r²SCAN+rVV10 predicts that tetragonal (P42/nmc) HfO2 with Er on 12.5% of the cation sites and compensating vacancies on 3.12% of the O sites (stress-free, one quasi-random Hf28Er4O62 cell) (remark: the tetragonal cell is distorted, and is tetragonal only on average) has an effective coordination number of Er of 7.8, a mean bond length at Er sites of 2.325 Å, an effective coordination number of Hf of 6.7, a mean bond length at Hf sites of 2.135 Å, an effective coordination number of O of 3.5 and a mean bond length at O sites of 2.154 Å. r²SCAN+rVV10 gives erbium-doped ZrO2 in the polar Pca2_1 phase, Er on 6.25% of cation sites with compensating V_O on 1.56% of O sites ((001) film at -2% biaxial strain, one quasi-random Zr30Er2O63 cell) an effective coordination number of Er of 6.4, a mean bond length at Er sites of 2.234 Å, an effective coordination number of Zr of 6.7, a mean bond length at Zr sites of 2.129 Å, an effective coordination number of O of 3.4 and a mean bond length at O sites of 2.131 Å.